Calculated properties

Within PBEsol + dilute-defect thermodynamics, interstitial Y (Yᵢ) in hexagonal Al₃Y (P6₃/mmc, hexagonal) (Y-Al dumbbell on the Al site, approximately along ⟨1-10⟩) (remark: not checked against measurements) is found to have an effective defect formation energy E_f,eff from the local Arrhenius slope of concentration at 300 °C, stoichiometric compound of 4.63 eV, an E_f^eff (300 °C, 0.2 at.% excess Al) of 5.83 eV and an E_f^eff (300 °C, 0.2 at.% excess Y) of 2.76 eV.

Within RPBE + dilute-defect thermodynamics, interstitial Al (Alᵢ) in orthorhombic Al₂Ti (Cmmm, orthorhombic) (Al-Al dumbbell centred on Al site, approx. ⟨100⟩ orientation, setting with a shorter than b) (remark: not checked against measurements) is found to have an effective defect formation energy E_f,eff from the local Arrhenius slope of concentration at 300 °C, stoichiometric compound of 3.60 eV, an E_f^eff (300 °C, 0.2 at.% excess Al) of 3.24 eV and an E_f^eff (300 °C, 0.2 at.% excess Ti) of 3.96 eV.

Within PBEsol + dilute-defect thermodynamics, Ti_Si–Si_i complex in hexagonal Ti₅Si₃ (P6₃/mcm, hexagonal) (lowest-energy configuration found) (remark: not checked against measurements) is found to have an effective defect formation energy E_f,eff from the local Arrhenius slope of concentration at 300 °C, stoichiometric compound of 2.45 eV, an E_f^eff (300 °C, 0.2 at.% excess Si) of 3.32 eV and an E_f^eff (300 °C, 0.2 at.% excess Ti) of 1.91 eV.

An Al-on-Cu antisite defect (Al_Cu) in trigonal Cu₂Al₃ (P3̄m1, trigonal) was studied in PBEsol + dilute-defect thermodynamics (remark: not checked against measurements), where its effective defect formation energy E_f,eff from the local Arrhenius slope of concentration at 300 °C, stoichiometric compound equals 1.44 eV, its E_f^eff (300 °C, 0.2 at.% excess Al) equals 1.38 eV and its E_f^eff (300 °C, 0.2 at.% excess Cu) equals 1.49 eV.

A Hf-on-Al antisite defect (Hf_Al) in tetragonal Al₃Hf (I4/mmm, tetragonal) (multiplicity 2, point symmetry D_4h, Strukturbericht D0_22) was studied in r2SCAN + dilute-defect thermodynamics (remark: not checked against measurements), where its effective defect formation energy E_f,eff from the local Arrhenius slope of concentration at 300 °C, stoichiometric compound equals 0.96 eV, its E_f^eff (300 °C, 0.2 at.% excess Al) equals 3.28 eV and its E_f^eff (300 °C, 0.2 at.% excess Hf) equals 0.00 eV.

A Sc-site vacancy (V_Sc) in orthorhombic ScSi (Cmcm, orthorhombic) was studied in RPBE + dilute-defect thermodynamics (remark: the same calculation in r2SCAN missed its lab check on diffusion in compounds), where its effective defect formation energy E_f,eff from the local Arrhenius slope of concentration at 300 °C, stoichiometric compound equals 1.94 eV, its E_f^eff (300 °C, 0.2 at.% excess Sc) equals 3.88 eV and its E_f^eff (300 °C, 0.2 at.% excess Si) equals 0.62 eV.

Within RPBE + dilute-defect thermodynamics, an Al-site vacancy (V_Al) in tetragonal Al₃Nb (I4/mmm, tetragonal) (D0_22 structure, Wyckoff multiplicity 4, site symmetry -4m2) (remark: the same calculation in r2SCAN missed its lab check on diffusion in compounds) is found to have an effective defect formation energy E_f,eff from the local Arrhenius slope of concentration at 300 °C, stoichiometric compound of 2.16 eV, an E_f^eff (300 °C, 0.2 at.% excess Al) of 2.70 eV and an E_f^eff (300 °C, 0.2 at.% excess Nb) of 1.75 eV.

Within r2SCAN + dilute-defect thermodynamics, interstitial Co (Coᵢ) in cubic CoSi (P2₁3, cubic) (lowest-energy non-dumbbell interstitial found, in an open site) (remark: not checked against measurements) is found to have an effective defect formation energy E_f,eff from the local Arrhenius slope of concentration at 300 °C, stoichiometric compound of 4.47 eV, an E_f^eff (300 °C, 0.2 at.% excess Co) of 3.92 eV and an E_f^eff (300 °C, 0.2 at.% excess Si) of 5.57 eV.

Interstitial Sc (Scᵢ) in cubic Al₃Sc (Pm3̄m, cubic) (lowest-energy non-dumbbell interstitial found, in an open site) was studied in RPBE + dilute-defect thermodynamics (remark: not checked against measurements), where its effective defect formation energy E_f,eff from the local Arrhenius slope of concentration at 300 °C, stoichiometric compound equals 3.98 eV, its E_f^eff (300 °C, 0.2 at.% excess Al) equals 5.08 eV and its E_f^eff (300 °C, 0.2 at.% excess Sc) equals 2.84 eV.

Interstitial Rh (Rhᵢ) in cubic RhSi (P2₁3, cubic) (lowest-energy non-dumbbell interstitial found, in an open site) was studied in RPBE + dilute-defect thermodynamics (remark: not checked against measurements), where its effective defect formation energy E_f,eff from the local Arrhenius slope of concentration at 300 °C, stoichiometric compound equals 3.74 eV, its E_f^eff (300 °C, 0.2 at.% excess Rh) equals 2.73 eV and its E_f^eff (300 °C, 0.2 at.% excess Si) equals 4.76 eV.

Within RPBE + dilute-defect thermodynamics, Si vacancy in NiSi (Pnma) (remark: the same calculation in r2SCAN missed its lab check on diffusion in compounds) is found to have an effective defect formation energy E_f,eff from the local Arrhenius slope of concentration at 300 °C, stoichiometric compound of 1.26 eV, an E_f^eff (300 °C, 0.2 at.% excess Ni) of 0.48 eV and an E_f^eff (300 °C, 0.2 at.% excess Si) of 2.36 eV.

A Si-on-Ni antisite defect (Si_Ni) in cubic Ni₃Si (Pm3̄m, cubic) was studied in PBEsol + dilute-defect thermodynamics (remark: not checked against measurements; uses lower magnetic states in which it wasn't relaxed), where its effective defect formation energy E_f,eff from the local Arrhenius slope of concentration at 300 °C, stoichiometric compound equals 1.18 eV, its E_f^eff (300 °C, 0.2 at.% excess Ni) equals 2.37 eV and its E_f^eff (300 °C, 0.2 at.% excess Si) equals 0.00 eV.

Within r2SCAN + dilute-defect thermodynamics, interstitial Cu (Cuᵢ) in tetragonal CuAl₂ (I4/mcm, tetragonal) (lowest-energy non-dumbbell interstitial found, in an open site) (remark: not checked against measurements) is found to have an effective defect formation energy E_f,eff from the local Arrhenius slope of concentration at 300 °C, stoichiometric compound of 1.23 eV, an E_f^eff (300 °C, 0.2 at.% excess Al) of 1.68 eV and an E_f^eff (300 °C, 0.2 at.% excess Cu) of 0.77 eV.

Within RPBE + dilute-defect thermodynamics, interstitial Ni (Niᵢ) in orthorhombic Ni₅Al₃ (Cmmm, orthorhombic) (Ni-Ni dumbbell centred on Ni site, approx. ⟨001⟩ orientation, setting with a shorter than b) (remark: not checked against measurements) is found to have an effective defect formation energy E_f,eff from the local Arrhenius slope of concentration at 300 °C, stoichiometric compound of 3.46 eV, an E_f^eff (300 °C, 0.2 at.% excess Al) of 3.61 eV and an E_f^eff (300 °C, 0.2 at.% excess Ni) of 3.30 eV.

Within PBEsol + dilute-defect thermodynamics, Al_Ru–Ru_i complex in cubic RuAl (Pm3̄m, cubic) (lowest-energy configuration found) (remark: not checked against measurements; uses lower magnetic states in which it wasn't relaxed) is found to have an effective defect formation energy E_f,eff from the local Arrhenius slope of concentration at 300 °C, stoichiometric compound of 5.56 eV, an E_f^eff (300 °C, 0.2 at.% excess Al) of 4.99 eV and an E_f^eff (300 °C, 0.2 at.% excess Ru) of 6.14 eV.

Within RPBE + dilute-defect thermodynamics, an Al-site vacancy (V_Al) in tetragonal Al₃Ta (I4/mmm, tetragonal) (D0_22 structure, Wyckoff multiplicity 4, site symmetry -4m2) (remark: the same calculation in r2SCAN missed its lab check on diffusion in compounds) is found to have an effective defect formation energy E_f,eff from the local Arrhenius slope of concentration at 300 °C, stoichiometric compound of 1.81 eV, an E_f^eff (300 °C, 0.2 at.% excess Al) of 2.20 eV and an E_f^eff (300 °C, 0.2 at.% excess Ta) of 1.52 eV.